Calculated properties

1. MnSbTe4 (C2/m): r²SCAN+rVV10 plasma energy 4.04 eV, root-mean-square Fermi velocity 6.12 ×10⁵ m/s, ρλ 19.7 ×10⁻¹⁶ Ω m², lowest plasma frequency ω$_{p}$ 3.68 eV, maximum plasma frequency 4.43 eV, figure of merit ρλ along the optimal transport axis 16.6 ×10⁻¹⁶ Ω m²
2. La$_{2}$RhIn (Cmcm): r²SCAN plasma energy 3.29 eV, root-mean-square Fermi velocity 4.16 ×10⁵ m/s, ρλ 21.8 ×10⁻¹⁶ Ω m², lowest plasma frequency ω$_{p}$ 1.86 eV, maximum plasma frequency 4.13 eV, figure of merit ρλ along the optimal transport axis 16.1 ×10⁻¹⁶ Ω m²
3. UAl$_{4}$ (uranium tetraaluminide) (Imma): r²SCAN plasma energy 2.54 eV, root-mean-square Fermi velocity 3.84 ×10⁵ m/s, ρλ 31.6 ×10⁻¹⁶ Ω m², lowest plasma frequency ω$_{p}$ 2.06 eV, maximum plasma frequency 3.04 eV, figure of merit ρλ along the optimal transport axis 23.6 ×10⁻¹⁶ Ω m²
4. ScAuGa (Pnma): r²SCAN plasma energy 4.08 eV, root-mean-square Fermi velocity 5.54 ×10⁵ m/s, ρλ 17.2 ×10⁻¹⁶ Ω m², lowest plasma frequency ω$_{p}$ 3.71 eV, maximum plasma frequency 4.45 eV, figure of merit ρλ along the optimal transport axis 14.4 ×10⁻¹⁶ Ω m²